- amorphous InGaZnO4, Ga atom (bonded to 4 O; 3.22 Å from the defect) at interstitial H (charge +1; as a hydroxyl; nearest metals Zn at 2.5 Å, Zn at 2.5 Å, In at 2.6 Å, In at 2.8 Å and In at 3.1 Å): HSE06 on r²SCAN geometries (remark: such values missed their lab check; a learned potential made the glass; includes a lasting rearrangement of the glass) nuclear quadrupole coupling constant C_Q of ⁷¹Ga 13.8 MHz